Calculated properties

We ran r²SCAN+rVV10 on thallium hexachlorostannate (space group Fm-3m, #225) and found that its B_0 is 23 GPa.

We ran r²SCAN on TiFeCo2 (space group Pm-3m) and found that its E_form is -0.3 eV atom⁻¹.

When AgIO3 (space group Pna21) is calculated with PBEsol, the magnetic moment per atom is 0.0 μ_B/atom.

When the holmium platinum germanide HoPt2Ge2 (space group P21/c, #14) is calculated with PBE, the rigidity modulus is 31 GPa and the modulus of elasticity in tension is 87 GPa.

When Cr2MoO5(OH) (space group Pmn21, #31) is calculated with r²SCAN+U, the atomic volume is 10 A^3/atom.

When LiCdI3 (space group P3m1) is calculated with vdW-DF3-opt2, the D_calc is 4.88 g/cm3.

We ran r²SCAN on Sr2AlSbO6 (space group Fm-3m) and found that its E_form is -2.8 eV atom⁻¹.

We ran r²SCAN on Ca3La2Os (space group P4/mmm) and found that its max. atomic moment is 0.05 μB, its magnetization is 0.02 T, its unsigned degree of spin polarisation at E_F is 10 % and its energy by which FM order is favored over the best competing order is 9.1 meV per magnetic atom.

When U3B2C (space group P3m1) is calculated with r²SCAN, the D_calc is 15.06 g/cm3, the signed distance to the hull of all other phases (positive above) is 168 meV/atom, the cohesive energy per atom is 6.32 eV atom⁻¹ and the N(E_F) is 0.85 per eV per atom.

When the titanium technetium oxide TiTcO4 (space group Cmmm, #65) is calculated with r²SCAN+U, the max. atomic moment is 1.60 μB, the magnetization is 0.00 T and the energy by which FM order is favored over the best competing order is -131 meV per magnetic atom.

When the barium manganese cobalt silicide BaMnCoSi2 (space group P4/nmm, #129) is calculated with r²SCAN, the atomic volume is 20 A^3/atom.

We ran r²SCAN on the titanium ruthenium boride Ti7Ru2B2 (space group Cmmm, #65) and found that its E_form is -0.6 eV atom⁻¹.

We ran r²SCAN on SrHfSiO5 (space group C2/c) and found that its calculated direct band gap is 5.38 eV.

We ran HSE06 on the rubidium lithium titanium oxide RbLi3TiO4 (space group P-1, #2) and found that its calculated VBM–CBM gap is 5.7 eV.

We ran r²SCAN on LaEu2Be2Si4 (space group Amm2) and found that its atomic volume is 20 A^3/atom.

We ran r²SCAN on the potassium copper arsenide KCu4As2 (space group R-3m, #166) and found that its atomic volume is 18 A^3/atom.